Calculated properties

Formula & Space group & System & Functional & Remark & Result \\
\hline
amorphous 1:2:1 indium-gallium-zinc oxide & - & Ga atom (neighbours O at 1.85, 1.88 and 1.93 Å; nearest metal Ga at 3.09 Å; 1.75 Å from the defect) with the most spin in its sphere at an O vacancy holding one H (charge 0; as H on metal; the missing O was bonded to 1 In, 2 Ga and 1 Zn; nearest metals Ga at 1.8 Å, In at 1.9 Å, Zn at 2.6 Å, Ga at 2.6 Å and In at 3.6 Å) & HSE06 on r2SCAN geometries & a learned potential made the glass; this form is never the stable one in HSE06 & spin-up minus spin-down s-electron count in the atomic PAW sphere 0.088 electrons; p-electron spin moment of the atom within its PAW sphere 0.089 electrons; on-site d spin population (PAW sphere) 0.008 electrons \\
SiO₂ (amorphous, surface OH: 4.1 nm⁻²) & - & band of the Si-O stretch of OH bonded to Si (mixed with the bend of OH bonded to Si; motion of the slab's own bonds; the higher in wavenumber of 2 such; 2 modes per cell) at the reacting site before the step O-H* + (O)2MoCl3* → (O)3MoCl2* + HCl (earlier: MoCl5 binds at O-H and loses Cl as HCl, then the grafted group loses Cl as HCl to another O-H), 1.5 nm² cell & rev-vdW-DF2 & one small patch, and a learned potential made the glass & average bond length for the stretching mode 1.643 Å \\
CF₂CCHCCF(ads) → CCCHCCF₂(ads) + F(ads) on Al/Cu-terminated θ-CuAl₂(101) & - & - & harmonic transition-state theory on r2SCAN+rVV10//rev-vdW-DF2 & the same calculation in rev-vdW-DF2 missed its lab check on barriers; the surface itself rearranges & log10 k_f(200 °C) in s⁻¹ 8.1; log10 k_f(300 °C) in s⁻¹ 9.0; log10 k_f(400 °C) in s⁻¹ 9.6; log10 k_b (s⁻¹ per site, unit coverages) at 300 °C -9.4; log10 of the reactive sticking probability at 300 °C 0.0 \\
gas-phase ion-pair formation e⁻ + P(SMe)3 → P(SMe)2⁺ + SMe⁻ + e⁻ & - & - & CCSD(T)//ωB97X-D3(BJ) & not checked against measurements & thermochemical reaction threshold ΔE(0 K) 7.55 eV \\
gas-phase protolysis Mo(CH2CHCH2)Cp(CO)2 + HN(CH3)2 → Mo(N(CH3)2)Cp(CO)2 + CH3CHCH2 & - & - & PBE0-D3(BJ)//ωB97X-D3(BJ) & the same calculation in ωB97M-V missed its lab check on transition metals' reaction enthalpies & heat of reaction ΔH at 298 K 49.2 kJ/mol \\
3C-SiC & - & Mn replacing Si, net spin 3 μB at charge 0 and 4 μB at charge -1 & DD-r2SCAN + one-dimensional multiphonon theory with HSE06 coupling & from an extrapolated curve; other routes probably dominate; such values missed their lab check badly, and real capture can be far faster & direct MPE hole capture cross section at room temperature (initial charge -1) 2.3e-22 cm² \\
Ni(PF₃)₄* → Ni(PF₃)₃* + PF₃* over NiSi(111) terminated by Ni and Si, CH₃ precoverage 3.9 nm⁻² & - & 1.54 nm² cell & optB88-vdW//rev-vdW-DF2 & the same calculation in rev-vdW-DF2 missed its lab check on clean surfaces' barriers; the barrier may be too high, as the path starts above the reactants' lowest state; the clean surface was searched harder than the layer & TS energy shift, covered minus clean surface, gas-referenced 0.38 eV \\
initially bare Mo(211), after adsorbing 12.4 S per nm² & - & 0.97 nm² cell & rev-vdW-DF2//r2SCAN+rVV10 & a rebuilt layer, which a real surface needn't reach; r2SCAN+rVV10 missed its lab check on level shifts; r2SCAN+rVV10's magnetism here may be an artefact & work function (WF) 5.24 eV; work function change upon surface modification 0.89 eV \\
monoclinic ZrO2 & P21/c & Mg on Zr's site next to N on O's site, charge 0, spin 1/2, on the O site with 3 Zr at a mean 2.09 Å, about C1 symmetry, nucleus: N with 1 O at 1.37 Å, 2 Zr at 2.24 to 2.26 Å and 1 Mg at 2.39 Å, part of the defect and with the most spin & HSE06 & - & a_iso(¹⁴N) 29.4 MHz; axial part b of the ¹⁴N hyperfine interaction (A∥ = a_iso + 2b) 36.2 MHz; ¹⁴N quadrupole coupling constant e²qQ/h -6.49 MHz; EFG asymmetry parameter η 0.46; integrated spin magnetization in the atom's Voronoi volume 0.707 electrons; site-projected net spin of s character (PAW sphere) 0.019 electrons \\
gas-phase ion-pair formation e⁻ + PtMe2(PMe3) → PtMe(PMe3)⁺ + CH3⁻ + e⁻ & - & - & PBE0-D3(BJ)//ωB97X-D3(BJ) & not checked against measurements & thermochemical reaction threshold ΔE(0 K) 8.38 eV \\
MgO(100) (clean surface) & - & surface Mg atom (bonded to 4 O, and to O of the adsorbate; level with the adsorbate-free surface's top heavy atom; one of 3 alike) beside intact adsorbed Mo(CO)6, coverage 0.71 per nm² & PBEsol ΔSCF on r2SCAN+rVV10 geometries & its lab check passed, but had no case like this; its calibration, in a metal, may not carry over; a bond of the surface opens & Mg 2p3/2 core ionization energy (relative to the vacuum level of the surface with no adsorbate, calibrated using one experimental peak) 53.95 eV \\
Al₄Sb₃As & P4̄3m, no. 215 & Ge replacing As, an ordered alloy, in the growth that favours it most, with chemical potentials relative to the elements of 0 eV for Ge and -1.22 eV for As & r2SCAN+rVV10 with HSE06 band edges & not checked against measurements & E_f(q = -1, E_F = E_VBM) 0.84 eV; defect formation energy at mid-gap 0.13 eV \\
clean (111)-oriented copper surface & - & one impact of a neutral 35 eV Ar atom, incident along the normal, aimed at a point 0.1 Å from the middle of the widest gap between the top atoms, on a line that passes 1.36 Å from Cu at the top and 1.47 Å from Cu at the top, slab at 0 K, depths below the host's highest atom, negative above it & r2SCAN molecular dynamics & one trajectory, not a mean & ΔPE at 27.8 fs 18.06 eV; ΔPE at 41.2 fs 12.11 eV; ΔPE at 113.6 fs 20.63 eV; ΔPE at 158.6 fs 17.26 eV; ΔPE at 197.5 fs 12.87 eV; ΔPE at 235.5 fs 12.56 eV \\
ZnS & F4̄3m, no. 216 & phosphorus on the sulfur site at the undissociated screw dislocation, Burgers vector 1/2⟨110⟩, line along ⟨110⟩, core structure: shuffle set, in the middle of a six-membered ring, one defect per 15.2 Å of line & r2SCAN & this method missed its lab check in Si & dislocation binding energy for a Fermi level 0.12 eV above the valence band maximum, positive if attractive 1.22 eV; dislocation binding energy for a Fermi level 2.52 eV above the valence band maximum, positive if attractive 0.15 eV \\
amorphous Ga₂O₃ network & - & reaction Ga-O + H2 → Ga-H + H-O of one molecule with one Ga-O bond, at one 1.84 Å bond picked as typical, with the attacked Ga bonded to 5 O, and the leaving O to 3 Ga at angles of 99° and 129° to the bond & rev-vdW-DF2 on r2SCAN+rVV10 geometries & not checked against measurements; a learned potential made the glass; the search is unsure in glasses with a metal & energy of the pre-reaction complex relative to the gas-phase molecule and the bare glass 0.13 eV \\
surface step SiH₂Cl₂* → SiHCl₂* + H* on the Ni termination of δ-Ni₂Si(100) (cell axes b < a < c) covered beforehand with 2.9 CH₂CHCH₂ per nm² & - & 1.05 nm² cell & optB88-vdW//rev-vdW-DF2 & not checked against measurements; the layer rearranges into a higher form than its reference, and a lower one may exist & reaction energy for separately adsorbed reactants and products -0.15 eV \\
a-InZnO (In:Zn = 5:1) & - & O atom (bonded to 4 In at 2.16 to 2.40 Å), defect-free, quenched sample 5 & r2SCAN & such values missed their lab check; a learned potential made the glass & C_Q(¹⁷O) 2.81 MHz; EFG asymmetry parameter η 0.81 \\
clean Si(001)-2×1 & - & band of the bend of SnH bonded to three Si (2 modes per cell) at the reacting site after the step AsH3(g) → AsH2* + H* (at the two atoms of one dimer (bare Si and bare Sn)), 2.4 nm² cell & rev-vdW-DF2 & the product may have lower forms & harmonic band position averaged over modes with intensities as weights 434 cm^-1 \\
reaction Rh(C2H4)2(acac)* + H* → Rh(C2H4)2* + Hacac* on Rh(100) & - & Hacac: acetylacetone (enol), acac: acetylacetonate & harmonic transition-state theory on optB88-vdW//rev-vdW-DF2 & the same calculation in rev-vdW-DF2 missed its lab check on barriers; the saddle is only one stage's, and another may be higher; DFT didn't follow the whole path & log10 of the forward rate coefficient in s⁻¹ per surface site at 200 °C, for unit coverages of the reactants 0.5; log10 of the forward rate coefficient in s⁻¹ per surface site at 300 °C, for unit coverages of the reactants 2.9; log10 of the forward rate coefficient in s⁻¹ per surface site at 400 °C, for unit coverages of the reactants 4.5; log10 k_b (s⁻¹ per site, unit coverages) at 300 °C -3.3 \\
anatase TiO2 with 4 Sb for Ti and 1 Ti vacancy in 16 formula units & - & lowest arrangement found, stress-free & r2SCAN+rVV10 & this method missed its lab check; the rutile cell can't hold a distortion that may lower it; these methods wrongly put other TiO2 phases below rutile & energy relative to rutile 111.8 meV per formula unit \\
fluorinated monoclinic HfO2(001), with 7.6 bridging F per nm², then modified (added HF: 0.9 per nm²) & - & recoil ejection of OH from the surface, kick along the outward normal to the group OH as a whole, which has 2 O-Hf bonds to the surface and whose O lies 0.96 Å below the highest atom, 1.06 nm² cell at 0 K & PBEsol on r2SCAN geometries & not checked against measurements & energy to remove a neutral OH fragment to infinity without any relaxation 6.68 eV \\
unsupported (010) nanosheet comprising 6 cationic layers of orthorhombic Pca21-Hf₀.₅Zr₀.₅O₂ & - & polar axis c, Hf and Zr in alternate planes, with 2 HCl taken up on each face per 27 Å² cell & r2SCAN+rVV10 & not checked against measurements; the bare film is only metastable & E_ads per HCl on the clean slab (negative if exothermic) -2.060 eV \\
(111)-oriented germanium in which every top surface atom carries one H atom & - & etch step (*Ge)2GeF2 + HCl(g) → (*Ge)GeClF2 + *GeH (HCl breaking the Ge-Ge back bond; once the site has reacted with 1 HF), 1.25 nm² cell & transition-state theory on RPBE//r2SCAN+rVV10 & r2SCAN+rVV10 missed its lab check on barriers & log₁₀ of the barrier-crossing rate (s⁻¹ per free site) from the gas phase at 25 °C and 1 Torr -26.9; log₁₀ of the barrier-crossing rate (s⁻¹ per free site) from the gas phase at 250 °C and 1 Torr -14.2; log₁₀ of the barrier-crossing rate (s⁻¹ per free site) from the gas phase at 600 °C and 1 Torr -7.2 \\
BN & F4̄3m, no. 216 & N-on-B antisite, net spin 0 μB at charge +2 and 1 μB at charge +1 & DD-r2SCAN & - & total mass-weighted distortion ΔQ (+2/+1) 1.71 amu^½ Å; maximum atomic displacement between charge states +2 and +1 0.31 Å \\